Calculated properties

KBO₂ in #122 was studied in HSE06, where its calculated minimum direct energy gap equals 8.283 eV.